DFT results

Ga at the W position (GaW) in 2H-tungsten disulfide (1-in-8 doping, with +4.5% equibiaxial strain parallel to (0001)) was studied in optB88-vdW (remark: doubtful: it includes the strain energy of another functional's geometry), where its energy of substitution equals 3.90 eV.
Within HSE06@PBE, a neutral vacancy on the Te sublattice (VTe) (site 3 of 5) in ordered AsSbSe0.5Te2.5 (Cm) (30-atom host supercell) is found to have a calculated largest eigenvalue gap in the neighborhood of the Fermi level of 0.475 eV and a calculated highest occupied to lowest unoccupied eigenvalue gap of 0.475 eV.
Within PBE, A-type europium(III) oxide(0001) (11.9 Å thick) is found to have a mean nearest-neighbour (NN) spacing of 2.344 angstrom, a slab thickness d between the centres of the outermost atoms of 10.15 angstrom and a min. internuclear distance of 2.274 angstrom.
Within PBEsol, ordered Zn0.5Cd0.5Se(11-20) (R3m) (6.2 Å thick) is found to have an electron affinity of 4.01 eV.